Calculated properties

With PBEsol+D3, we obtain for a neutral In vacancy (site 8 of 8) in a sheet of In4Se3S (32-atom cell, from the pure elements) (remark: doubtful: it includes the strain energy of another functional's geometry) a defect formation energy of 2.5 eV.
With HSE, we obtain for the (110) face of NbNiAl2 (P4/mmm, no. 123) (6.0 Å thick) a computed energy gap of 0.0 eV.
With N12, we obtain for Sc5Bi4Te (I4/m, no. 87) a N(E) within ~0.2 eV of E_F of 0.346 states/eV per atom.
With r2SCAN+D4, we obtain for a neutral Cd vacancy (site 5 of 6) in Cd6ZnS2Se5 (R3m) (42-atom cell, from the pure elements) (remark: doubtful: it includes the strain energy of another functional's geometry) a defect formation energy of 4.4 eV.